DFT results

We ran HISS on oxygen interstitial near the interface between monoclinic HfO2(001) and amorphous SiO2 (amorphous SiO2 layer, 5.4 Å away from interface 2, bonded to 2 silicon atom(s) when the charge is 0 and 2 when it is -2) (remark: one site in one model; a metastable level in HSE06; the defect moves or rebonds away from this site; the same calculation in HSE06 missed its lab check) and found that its Et − EV (0/-1, m-HfO2) is 3.49 eV.